Computed values

Calculations on the gas-phase reaction Mg(iPr)Cl → MgCl + iPr with PBE0-D3(BJ) yield a d(Mg-C) to the leaving ligand in the reactant of 2.099 angstrom, a total Wiberg-Mayer bond order to the leaving ligand of 0.56, a relaxed force constant of the cleaved bond, before cleavage of 149 N/m, a Bader charge of the leaving ligand in the reactant of -0.71 e and a vertical bond dissociation energy, electronic energy only of 244 kJ/mol. With rev-vdW-DF2 on r2SCAN+rVV10 geometries, we obtain for one H2 molecule in amorphous-phase InGaZnO4 (remark: not checked against measurements; a learned potential made the glass; for the intact gas, which may also react with the glass; in some cells a lower path may be missing, or the gas reacts beyond the saddle) an overall permeation barrier along the optimal minimum-energy path (MEP) through the glass, referenced to the isolated gas species (5-cell median) of 1.76 eV. Calculations on a Zn atom (bonded to 4 O; 3.47 Å from the defect) at an O vacancy (charge 0; the missing O was bonded to 1 In, 2 Ga and 1 Zn; nearest metals Ga at 1.6 Å, In at 1.6 Å, Zn at 1.9 Å, Ga at 3.2 Å and Ga at 3.2 Å) in a-InGaZnO (In:Ga:Zn = 1:2:1) with HSE06 on r2SCAN geometries (remark: such values missed their lab check; a learned potential made the glass; includes a lasting rearrangement of the glass) yield a zinc-67 quadrupolar coupling C_Q of 18.7 MHz. Calculations on pivalic acid adsorbed on clean (0001) facet of Ru (in-plane cell area 1.01 nm²) with optB88-vdW//r2SCAN+rVV10 (remark: not checked against measurements) yield a molecular adsorption energy (negative if bound) of -1.12 eV. Calculations on MoF6 adsorbed on a full inhibitor layer of 3-hexyne (bound by hexyne → C6H9* + ½ H2; 2.8 per nm²) on pristine TiN(100) (in-plane cell area 1.78 nm²) with rev-vdW-DF2//r2SCAN+rVV10 (remark: not checked against measurements; its electronic state is in doubt) yield a molecular adsorption energy (negative if bound) of -2.75 eV. With dielectric-dependent range-separated hybrid r2SCAN, we obtain for N on Mo's site in free-standing monolayer MoSi2N4 a charge state with the lowest formation energy at midgap EF of 0.00 e, a maximum stable charge state of 1 e and a lower end of the range of stable charges of -2 e. With r2SCAN+rVV10, we obtain for a 2-atom Rh cluster on hydroxylated α-Al2O3(0001), with 15.3 bridging OH per nm² (energetically best mounded or standing shape) a r_min(Rh-Rh) within the cluster of 2.22 angstrom, a d_min(O_surf) of 2.14 angstrom, a cluster net charge from Bader analysis of -0.04 e, a sum of the Hirshfeld spin moments of the cluster atoms of 4.0 μ_B and a cluster–substrate binding energy excluding the relaxation of the detached cluster (positive = bound) of 1.54 eV. Calculations on HN(CH3)2 adsorbate on the aluminum-terminated (001) face of θ-CuAl2 with detailed balance with unit sticking on rev-vdW-DF2 (remark: this method missed its lab check on binding energies) yield a log10 k_des(200 °C) in s⁻¹ of 5.0, a log10 k_des(300 °C) in s⁻¹ of 7.0 and a log10 k_des(400 °C) in s⁻¹ of 8.4. With LAK on r2SCAN geometries, we obtain for an O atom (bonded to 4 In; 3.69 Å from the defect) at interstitial H (charge -1; as a hydroxyl; nearest metals In at 2.8 Å, In at 2.8 Å, In at 2.9 Å, In at 3.0 Å and In at 3.1 Å) in a-InGaZnO (In:Ga:Zn = 2:1:1) (remark: such values missed their lab check; a learned potential made the glass; it may ionize in a larger cell; metals trap two of the electrons, and in HSE06 such forms are almost never as stable as charge +1; includes a lasting rearrangement of the glass) a ¹⁷O C_Q of -1.58 MHz. Calculations on an isolated pair of neutral Ga and I atoms (lowest electronic state found, positive if the I end is positive) with scalar-relativistic r2SCAN yield a dipole moment with the atoms 1.3 Å apart of 3.19 D, a dipole moment with the atoms 1.4 Å apart of 3.20 D, a dipole moment with the atoms 1.5 Å apart of 3.11 D, a dipole moment with the atoms 1.6 Å apart of 2.94 D, a dipole moment with the atoms 1.8 Å apart of 2.29 D and a dipole moment with the atoms 2 Å apart of 1.31 D. With RPBE//rev-vdW-DF2, we obtain for the reaction AlCl3F* → AlCl3* + F* on Al-terminated Al3Ti(110) an activation energy from the adsorbed reactant of 0.17 eV. With r2SCAN+rVV10, we obtain for Hf(OiPr)4 adsorbed on amorphous SiO2 with 4.1 F per nm² (adsorbed as the whole molecule, 0.69 per square nanometre) (remark: one small patch, and a learned potential made the glass; the surface is metastable, as it has a lower form) a shortest Hf_ads–F_surf bond distance of 2.11 angstrom, a shortest O_ads–Si_surf bond distance of 1.70 angstrom, a largest Hf-O bond length change upon adsorption of 0.323 angstrom, a largest C-O bond length change upon adsorption of 0.072 angstrom and a largest change in C–C bond distance upon adsorption of -0.011 angstrom. Calculations on Mg on Be's site in wurtzite BeO (P63mc) (charge -2, no free-carrier scattering, 1e20 defects/cm³, averaged over directions) with r2SCAN + T-matrix and Boltzmann transport (remark: this method missed its lab check on dopants that give free carriers; the defect's scattering is probably a little low) yield a phonon thermal conductivity kph at 300 K for a Casimir length of 20 nm of 33.4 W/m·K, a phonon thermal conductivity kph at 300 K for a Casimir length of 100 nm of 56.1 W/m·K and a phonon thermal conductivity kph at 300 K for a Casimir length of 1000 nm of 72.9 W/m·K. Calculations on HF2⁻ attack on a GeH(SiH3)F-SiH3 cluster representing SiGe with Ge–Si bond rupture in aqueous medium (with 3 extra explicit water molecules and 1 M etchant, via an associative route) with ωB97M-V/SMD//B3LYP-D4 (remark: this method missed its lab check; rough, as its top isn't a saddle; ωB97M-V's barriers for Ge and SiGe are far above those from measured etch rates) yield an effective activation Gibbs energy at 25 °C (maximum rise above the lowest preceding minimum, reactants included) of 142.9 kJ/mol, a lg(k/s⁻¹) per bond from Eyring theory at 25 °C and c(etchant) = 1 mol/L of -12.2 and an Eyring log(k2/M⁻¹ s⁻¹) per bond at 25 °C and infinite dilution of -12.2. Calculations on an interstitial titanium atom in gallium mononitride (charge +3, spin 1/2, about Cs symmetry, nucleus: Ga with 4 N at 1.83 to 2.21 Å, 1 Ti at 2.46 Å and 3 Ga at 2.63 to 2.72 Å, 2.46 Å from the atom with the most spin) with r2SCAN on HSE06 geometries yield a CQ(⁶⁹Ga) of -56.4 MHz and a Voronoi spin population of the atom of 0.040 electrons. Calculations on antipolar orthorhombic (Pbca) HfO2 with Al on 3.12% of the cation sites, Sc on 3.12% of the cation sites and compensating vacancies on 1.56% of the O sites (stress-free, one quasi-random Hf30AlScO63 cell) with DFT-LDA (remark: not checked against measurements) yield a pseudocubic lattice parameter, shortest axis of 4.945 angstrom, a length of the middle pseudocubic axis of 4.985 angstrom and a longest pseudocubic axis of 5.163 angstrom.